DFT results

We ran PET-OMAD-S (machine-learned potential) on BeZn5S5Se (P3m1, no. 156) and found that its volume is 18.9 Å³/atom.
We ran SevenNet-l3i5+D3(BJ) (machine-learned potential) on Ba4Ga6O12S (I-43m, no. 217) and found that its bulk modulus is 69 GPa.
When Mn3FePd2 (P4/mmm) is calculated with GGA-PBEsol, the volume is 13.0 Å³/atom.
When Lu2NiZnO6 (C2/m, no. 12) is calculated with GGA-PBEsol, the average electron effective mass is 1.59 m_e.